According to r2SCAN+rVV10, SrIn2NpCl8 (strontium indium neptunium chloride) (space group P2/m) has a field gradient Vzz (Sr) of -1.77 ×10²¹ V/m², a field gradient's asymmetry (Sr) of 0.47, a quadrupole coupling size (Sr) of 13.1 MHz, a highest NQR line (Sr) of 2.14 MHz, a field gradient Vzz (In) of 1.13 ×10²¹ V/m² and a field gradient's asymmetry (In) of 0.20.